| Crystal | Symmetry | Theory | CIELAB lightness | CIELAB red-green coordinate a* | CIELAB b* | CIE 1976 a,b chroma |
|---|---|---|---|---|---|---|
| CeLaN4V | No. 63 | DFT-r2SCAN | 69 | 2 | 1 | 2 |